According to r2SCAN, Ta3MnIr4 in Cmmm has a net magnetization of 0.24 μ_B/atom.

At the rev-vdW-DF2 level, a slab cut parallel to the (001) plane of Co3PtNi2 (≈10 Å thick, Co → Ru substitution at the outermost Co sites) shows a net magnetization of 1.04 μ_B/atom.